Simulation summary

We ran r2SCAN+rVV10 on a free-standing (111) film of 10 cation layers cut from polar orthorhombic (Pca21) HfO2 (polar axis c, with 1 × (OH⁻ added on the positive face and H⁺ added on the negative face) per 45 Å² cell) (remark: not checked against measurements) and found that its ECN of cation layer 7 from the P+ surface is 6.8, its ECN of cation layer 8 from the P+ surface is 6.8, its ECN of cation layer 9 from the P+ surface is 6.8 and its ECN of cation layer 10 from the P+ surface is 5.9.